DFT (r2SCAN) gives rutile VO2 [P42/mnm] (+1.5% biaxial strain in the (110) plane, other dimensions held) an electronic density of states near the Fermi level (within about 0.2 eV) of 0.478 states/eV per atom, a spin polarization near the Fermi level of 100 %, a largest atomic spin magnetic moment of 1.002 Bohr magnetons, an E_strain of 8.517 meV/atom and a mean biaxial stress (tension positive) of 8.848 GPa.